{"formula": "V2In", "sg": "I4/mmm", "xc": "DFT (r2SCAN)", "computed band gap [eV]": 0.00}
{"formula": "MgHgSi2As4", "sg": "I-42m", "xc": "r2SCAN+rVV10", "computed band gap [eV]": 0.28}
{"formula": "Ti5Te8", "sg": "C2/m", "case": "spin polarization neglected", "xc": "DFT (r2SCAN)", "computed band gap [eV]": 0.00}
{"formula": "Mg8Sn8Sb15F", "sg": "C2", "xc": "HSEsol", "computed band gap [eV]": 0.74}
{"formula": "Co2Te3O8", "sg": "C2/c", "xc": "DFT (r2SCAN)", "computed band gap [eV]": 1.75}
{"formula": "RhSbSe", "sg": "P213", "xc": "r2SCAN+rVV10", "computed band gap [eV]": 0.89}
{"formula": "AgIn3As2Te2", "sg": "C2", "xc": "r2SCAN+rVV10", "computed band gap [eV]": 0.22}
{"formula": "Cd2ZnS3", "sg": "Cmc21", "xc": "hybrid DFT (HSE06)", "computed band gap [eV]": 2.54}
{"formula": "Zn4SeS3", "sg": "P-43m", "xc": "hybrid DFT (HSE06)", "computed band gap [eV]": 3.04}
{"formula": "Ba4MgSi2N6", "sg": "Fddd", "xc": "hybrid DFT (HSE06)", "computed band gap [eV]": 2.55}
{"formula": "SrY15Au16", "sg": "Fm-3m", "xc": "DFT (r2SCAN)", "computed band gap [eV]": 0.00}
{"formula": "Cs16Hg7BeI8Br24", "sg": "Cm", "xc": "HSEsol", "computed band gap [eV]": 3.60}
{"formula": "double perovskite Ba2ScNbO6", "xc": "hybrid DFT (HSE06)", "computed band gap [eV]": 4.24}
{"formula": "Zn2GeSiN4", "sg": "P21", "xc": "hybrid DFT (HSE06)", "computed band gap [eV]": 4.18}
{"formula": "Ga17SbO18(AsO4)6", "sg": "P1", "xc": "r2SCANh", "computed band gap [eV]": 2.51}
{"formula": "Zr2TiN", "sg": "C2221", "xc": "DFT (r2SCAN)", "computed band gap [eV]": 0.00}